Simulation summary

1. W6C5 [C2/m], +0.5% uniaxial strain along [100]: SevenNet-0 (machine-learned potential) cell volume per atom 11.2 Å3/atom